Computed values

We ran r²SCAN+rVV10 on SnBrCl (space group Pnma) and found that its cell volume per atom is 30 Å³ per atom.